La2RhIn8 in P4/mmm, (100) surface, ending in 5 In over La2RhIn3 | r²SCAN | vacuum work function: 4.17 eV
La3AgSiS7 in P63, (10-11) surface, ending in S (out of LaS) over half a plane of S, La and SiS, from the bulk band edges | HSE06 | VBM depth below vacuum: 6.88 eV
monoclinic hafnium dioxide, Si atom occupying a Hf lattice site complexed with an Al atom occupying a Hf lattice site | HSE06 (remark: the host may rearrange around Al_Hf–Si_Hf(+1); the host may rearrange around Al_Hf–Si_Hf(+2)) | (2+/+) thermodynamic transition level above the valence band edge: 0.30 eV | (2+/+) thermodynamic transition level below the conduction band edge: 5.39 eV
hexagonal Ba5Ga5Sn(10-11) surface in P-6m2, BaGa termination above 2 Ba and, on the other side, BaGa termination above Ba | r²SCAN | average surface energy: 0.58 J/m2 | mean direction-averaged surface stress (tensile positive): 0.5 N/m
LaxY1−xScO3 (x = 0.5) in Pnma, configurationally random alloy | r²SCAN | formation energy: -3.83 eV atom⁻¹
GdH2Br in R-3m | r2SCAN+rVV10 | energy cost of exfoliation per unit area (ΔE_exf): 15.0 meV/Å^2 | exfoliation energy per atom: 23 meV/atom | depth of the monolayer valence band maximum below the vacuum level: 5.73 eV | electron affinity (EA) of a single layer: 3.83 eV
fluorite cerium(IV) oxide, C atom occupying an O lattice site | DD-RSH-CAM (remark: further charges may be stable) | spectral width of the emission at T = 300 K (h⁺ capture, initial q = -1): 0.53 eV
rhombohedral TlDySe2 in R-3m, native Tl interstitial, at the allowed chemical potentials that minimize its formation energy | r2SCAN+rVV10 with HSE06 band edges | defect formation energy at the valence band maximum (q = +1): 1.29 eV | defect formation energy at the valence band maximum (q = 0): 2.26 eV | defect formation energy at the valence band maximum (q = -1): 3.79 eV
hexagonal nickel(II) selenide, one nickel and one selenium atom with their lattice sites swapped, charge: 0 | r²SCAN | E_f (close antisite pair): 4.71 eV
monoclinic Co3Fe(PO4)4(010) surface in Pm, 2 O termination above CoFeP2O4, from the bulk band edges | HSE06 | VBM depth below vacuum: 9.74 eV
orthorhombic Ag5SiO4(100) surface in Pnnm, 2 Ag termination above Ag2O | r²SCAN | isotropic surface stress f (tensile positive): -0.4 N/m
orthorhombic Hf2CuGe4(010) surface in Cmcm, Ge termination above Hf | r²SCAN | isotropic surface stress f (tensile positive): 1.3 N/m
hexagonal Mn2Ge(0001) surface in P-62m, Mn3Ge2 termination above Mn3Ge | r²SCAN | vacuum work function: 4.39 eV
wurtzite zinc(II) selenide in P6_3mc, Li atom occupying a Zn lattice site, at the allowed chemical potentials that minimize its formation energy | r2SCAN with HSE06 band edges | defect formation energy at the valence band maximum (q = +1): 1.41 eV | defect formation energy at the valence band maximum (q = 0): 1.04 eV | defect formation energy at the valence band maximum (q = -1): 1.15 eV
Sc3Cu4Ge4 in Immm, (100) surface, ending in Sc3Cu4Ge4 over Sc3Cu4Ge4 | r²SCAN | vacuum work function: 4.35 eV
monoclinic InSb2S4Cl in C2/m, antisite In on the Sb sublattice, site multiplicity 4, Wyckoff letter i, coordinates 0.45, 0, 0.22 | r2SCAN+rVV10 with HSE06 band edges (remark: further charges may be stable) | ZPL energy for hole capture by the -2 charge state: 1.60 eV | Franck–Condon shift for hole capture at charge -2: 0.62 eV | average phonon energy ⟨ħω⟩ for hole trapping at a defect of charge -2: 20 meV | lower limit of the Huang-Rhys parameter for hole capture at q = -2: 30.3 | classical activation barrier to radiationless hole capture at a centre of charge -2: 0.38 eV | emission peak energy for radiative hole capture in charge state -2: 0.98 eV